crystal	symmetry	measured	theory	remark	result
KSe3	C2	-	r2SCAN and r2SCAN+rVV10	-	electronic part of the relative permittivity (ε_el) 7.50; ionic dielectric constant ε_ion 4.87; real part of the refractive index 2.74; birefringence 1.013; below-gap reflectance 0.216; high-frequency polarizability α_∞ 19.9 Å³ per formula unit
NiDy2BaO5	Immm, orthorhombic	-	r2SCAN+U and HSE06	-	electronic part of the relative permittivity (ε_el) 4.13; ionic dielectric constant ε_ion 17.3; real part of the refractive index 2.03; birefringence 0.035; below-gap reflectance 0.116; high-frequency polarizability α_∞ 15.0 Å³ per formula unit
NaAgO	I4/mmm	-	HSE06	-	electronic part of the relative permittivity (ε_el) 3.84; real part of the refractive index 1.96; birefringence 0.199; below-gap reflectance 0.105; high-frequency polarizability α_∞ 5.93 Å³ per formula unit
In(IO3)2(OH)·H2O	P-1, triclinic	-	r2SCAN and r2SCAN+rVV10	-	electronic part of the relative permittivity (ε_el) 3.54; ionic dielectric constant ε_ion 6.53; real part of the refractive index 1.88; birefringence 0.197; below-gap reflectance 0.094; high-frequency polarizability α_∞ 19.1 Å³ per formula unit
WNiCaSrO6	Pc, monoclinic	-	r2SCAN+U and HSE06	-	electronic part of the relative permittivity (ε_el) 4.37; ionic dielectric constant ε_ion 14.5; real part of the refractive index 2.09; birefringence 0.012; below-gap reflectance 0.124; high-frequency polarizability α_∞ 15.1 Å³ per formula unit
GaMnBaF7	C2/c, monoclinic	-	r2SCAN+U and HSE06	-	electronic part of the relative permittivity (ε_el) 2.31; ionic dielectric constant ε_ion 10.2; real part of the refractive index 1.52; birefringence 0.007; below-gap reflectance 0.042; high-frequency polarizability α_∞ 9.65 Å³ per formula unit
ZnMgTe2	Cm, monoclinic	-	r2SCAN and r2SCAN+rVV10	-	electronic part of the relative permittivity (ε_el) 6.22; ionic dielectric constant ε_ion 2.50; real part of the refractive index 2.49; birefringence 0.054; below-gap reflectance 0.183; high-frequency polarizability α_∞ 18.6 Å³ per formula unit
Sc2BiSbO8	Cmmm, orthorhombic	-	HSE06	-	electronic part of the relative permittivity (ε_el) 4.35; real part of the refractive index 2.09; birefringence 0.216; below-gap reflectance 0.124; high-frequency polarizability α_∞ 18.7 Å³ per formula unit
CrMg3N4	Pmn21, orthorhombic	-	HSE06	-	electronic part of the relative permittivity (ε_el) 5.11; real part of the refractive index 2.26; birefringence 0.081; below-gap reflectance 0.149; high-frequency polarizability α_∞ 13.2 Å³ per formula unit
Hf2Sr3O7	Ccce, orthorhombic	-	r2SCAN	has imaginary modes	electronic part of the relative permittivity (ε_el) 3.89; real part of the refractive index 1.97; birefringence 0.017; below-gap reflectance 0.107; high-frequency polarizability α_∞ 20.5 Å³ per formula unit; maximum polar LO phonon wavenumber 734 cm-1
Al4Y4O11	Pm, monoclinic	-	HSE06	-	electronic part of the relative permittivity (ε_el) 4.45; real part of the refractive index 2.11; birefringence 0.112; below-gap reflectance 0.127; high-frequency polarizability α_∞ 25.8 Å³ per formula unit
Rb3ScCl6	Fm-3m	-	HSE06	-	electronic part of the relative permittivity (ε_el) 2.45; real part of the refractive index 1.56; birefringence 0.000; below-gap reflectance 0.048; high-frequency polarizability α_∞ 25.6 Å³ per formula unit
Bi10Ca2O17	P1, triclinic	-	r2SCAN and r2SCAN+rVV10	-	electronic part of the relative permittivity (ε_el) 5.40; ionic dielectric constant ε_ion 29.1; real part of the refractive index 2.32; birefringence 0.206; below-gap reflectance 0.159; high-frequency polarizability α_∞ 68.7 Å³ per formula unit
BaSi2B2O8	Pnma, orthorhombic	refractive index 1.649 (at 589 nm, least principal value)	HSE06	-	electronic part of the relative permittivity (ε_el) 2.67; real part of the refractive index 1.64; birefringence 0.013; below-gap reflectance 0.058; high-frequency polarizability α_∞ 13.0 Å³ per formula unit
NH6VP2O6	Cmc21, orthorhombic	-	r2SCAN+U+rVV10 and HSE06	-	electronic part of the relative permittivity (ε_el) 2.78; ionic dielectric constant ε_ion 3.92; real part of the refractive index 1.67; birefringence 0.140; below-gap reflectance 0.063; high-frequency polarizability α_∞ 13.6 Å³ per formula unit
Te2SO7	Pmn21, orthorhombic	-	r2SCAN and r2SCAN+rVV10	-	electronic part of the relative permittivity (ε_el) 3.84; ionic dielectric constant ε_ion 11.0; real part of the refractive index 1.96; birefringence 0.028; below-gap reflectance 0.105; high-frequency polarizability α_∞ 16.5 Å³ per formula unit
TiMnCa2O6	P21/c, monoclinic	-	r2SCAN+U and HSE06	-	electronic part of the relative permittivity (ε_el) 5.74; ionic dielectric constant ε_ion 39.2; real part of the refractive index 2.40; birefringence 0.014; below-gap reflectance 0.169; high-frequency polarizability α_∞ 15.7 Å³ per formula unit
CHKN2	P212121	-	HSE06	-	electronic part of the relative permittivity (ε_el) 2.50; real part of the refractive index 1.58; birefringence 0.021; below-gap reflectance 0.050; high-frequency polarizability α_∞ 5.52 Å³ per formula unit
Sr2CoP2O8	P21/c, monoclinic	-	HSE06	-	electronic part of the relative permittivity (ε_el) 2.71; real part of the refractive index 1.65; birefringence 0.026; below-gap reflectance 0.060; high-frequency polarizability α_∞ 15.3 Å³ per formula unit
PtCa2O4	Pbam, orthorhombic	-	r2SCAN	-	electronic part of the relative permittivity (ε_el) 4.83; ionic dielectric constant ε_ion 6.14; real part of the refractive index 2.20; birefringence 0.377; below-gap reflectance 0.140; high-frequency polarizability α_∞ 11.8 Å³ per formula unit
LiBeAs	P4/nmm	-	r2SCAN	-	electronic part of the relative permittivity (ε_el) 8.09; ionic dielectric constant ε_ion 7.05; real part of the refractive index 2.84; birefringence 0.322; below-gap reflectance 0.230; high-frequency polarizability α_∞ 7.26 Å³ per formula unit
MnInO3 (indium manganite)	P63cm, hexagonal	-	HSE06	-	electronic part of the relative permittivity (ε_el) 4.90; real part of the refractive index 2.21; birefringence 0.105; below-gap reflectance 0.143; high-frequency polarizability α_∞ 7.82 Å³ per formula unit
SnAl4O7	Pmn21, orthorhombic	-	r2SCAN	-	electronic part of the relative permittivity (ε_el) 3.04; ionic dielectric constant ε_ion 4.08; real part of the refractive index 1.74; birefringence 0.047; below-gap reflectance 0.074; high-frequency polarizability α_∞ 15.7 Å³ per formula unit
SrSe2	I4/mcm, tetragonal	-	r2SCAN and r2SCAN+rVV10	-	electronic part of the relative permittivity (ε_el) 6.16; ionic dielectric constant ε_ion 3.91; real part of the refractive index 2.48; birefringence 0.448; below-gap reflectance 0.181; high-frequency polarizability α_∞ 12.4 Å³ per formula unit
Zn(AsF6)2 (zinc hexafluoroarsenate)	P-1, triclinic	-	r2SCAN and r2SCAN+rVV10	-	electronic part of the relative permittivity (ε_el) 2.18; ionic dielectric constant ε_ion 2.51; real part of the refractive index 1.48; birefringence 0.012; below-gap reflectance 0.037; high-frequency polarizability α_∞ 11.9 Å³ per formula unit
MoSnMnO6	P42nm, tetragonal	-	r2SCAN+U and HSE06	has imaginary modes	electronic part of the relative permittivity (ε_el) 6.28; real part of the refractive index 2.51; birefringence 0.080; below-gap reflectance 0.185; high-frequency polarizability α_∞ 15.3 Å³ per formula unit; maximum polar LO phonon wavenumber 789 cm-1
RuPrBa2O6	C2/m, monoclinic	-	r2SCAN and HSE06	-	electronic part of the relative permittivity (ε_el) 5.03; ionic dielectric constant ε_ion 22.5; real part of the refractive index 2.24; birefringence 0.010; below-gap reflectance 0.147; high-frequency polarizability α_∞ 21.3 Å³ per formula unit
Nb4Ti3BaO17	Cmcm, orthorhombic	-	HSE06	-	electronic part of the relative permittivity (ε_el) 4.93; real part of the refractive index 2.22; birefringence 0.037; below-gap reflectance 0.144; high-frequency polarizability α_∞ 42.8 Å³ per formula unit
Be2RbP3O10	C2/c, monoclinic	-	HSE06	-	electronic part of the relative permittivity (ε_el) 2.26; real part of the refractive index 1.50; birefringence 0.019; below-gap reflectance 0.041; high-frequency polarizability α_∞ 15.0 Å³ per formula unit
RuMnBaO6	P312, trigonal	-	HSE06	-	electronic part of the relative permittivity (ε_el) 5.96; real part of the refractive index 2.44; birefringence 0.742; below-gap reflectance 0.175; high-frequency polarizability α_∞ 19.1 Å³ per formula unit
TiO(SO4) (titanium oxide sulfate)	C2/c, monoclinic	-	HSE06	-	electronic part of the relative permittivity (ε_el) 3.60; real part of the refractive index 1.90; birefringence 0.259; below-gap reflectance 0.096; high-frequency polarizability α_∞ 9.32 Å³ per formula unit
AlInO3	P63/mmc, hexagonal	-	r2SCAN	-	electronic part of the relative permittivity (ε_el) 3.63; ionic dielectric constant ε_ion 6.25; real part of the refractive index 1.90; birefringence 0.064; below-gap reflectance 0.097; high-frequency polarizability α_∞ 6.06 Å³ per formula unit